## TiMoGe in #62
r²SCAN results
permittivity at 633 nm (ε1): 5.6
permittivity at 633 nm (ε2): 27

## Pd3Pt2In4 in C2/m
r²SCAN results
permittivity at 633 nm (ε1): -5.4
permittivity at 633 nm (ε2): 9.4

## VNi2Ir2 in C2/m
r²SCAN results
permittivity at 633 nm (ε1): -1.2
permittivity at 633 nm (ε2): 43

## Sr4Cu in #221
r²SCAN results
permittivity at 633 nm (ε1): -8.4
permittivity at 633 nm (ε2): 6.8

## FeIr in Pm-3m
r²SCAN results
permittivity at 633 nm (ε1): 14
permittivity at 633 nm (ε2): 48

## SrCu4Au8 in #139
r²SCAN results
permittivity at 633 nm (ε1): -11
permittivity at 633 nm (ε2): 11

## Ca3Au4Zn2In2 in #164
r²SCAN results
permittivity at 633 nm (ε1): -7.2
permittivity at 633 nm (ε2): 16

## Sr2Au6AlSi in R-3m
r²SCAN results
permittivity at 633 nm (ε1): -9.5
permittivity at 633 nm (ε2): 14

## PuCoBC in #129
r²SCAN results
permittivity at 633 nm (ε1): 1.5
permittivity at 633 nm (ε2): 21

## WRh5Ga4 in #123
r²SCAN results
permittivity at 633 nm (ε1): 0.44
permittivity at 633 nm (ε2): 19

## La2MgZn3Ga4 in P-4m2
r²SCAN results
permittivity at 633 nm (ε1): -2.5
permittivity at 633 nm (ε2): 25

## Pa3Ni4Si4 in Immm
r²SCAN results
permittivity at 633 nm (ε1): 2.6
permittivity at 633 nm (ε2): 24